[PBEsol ΔSCF on r²SCAN+rVV10 geometries] bare AlN (101̄0) substrate, C atom (bonded to H and 2 C; C-C 1.39 Å) of intact adsorbed pyridine, coverage 1.08 per nm² (remark: not checked against measurements; less sure, as electrons probably drifted into a level that the hole pulls down): core-level C 1s binding-energy shift (relative to C bonded to H and 2 C in gaseous pyridine, 1.39 and 1.39 Å from its heavy neighbours) = 0.01 eV